Formula & Space group & System & Functional & Remark & Isotropic ⁶⁹Ga hyperfine coupling a [MHz] & Axial ⁶⁹Ga hyperfine coupling b (A∥ = a + 2b) [MHz] \\
\hline
wurtzite GaN & P63mc & vacancy–Ge complex (Vac_Ga–Ge_Ga), charge 0, spin 1, about C1 symmetry, nucleus: Ga with 4 N at 1.92 to 1.95 Å, 1.92 Å from the atom with the most spin, the lower in isotropic coupling's size of 2 such & DD-PBE0 on HSE06 geometries & the isotropic part lacks core polarization & -48.9 & 0.44 \\
monoclinic Ga2O3 & - & vacancy–Si complex (Vac_Ga–Si_Ga), charge -1, spin 1/2, on the Ga site with 4 O at a mean 1.84 Å and the Ga site with 4 O at a mean 1.84 Å, about Cs symmetry, nucleus: Ga with 4 O at 1.84 Å, 4.24 Å from the atom with the most spin & PBEsol on HSE06 geometries & this charge is never the stable one; the isotropic part lacks core polarization & -9.25 & 3.35 \\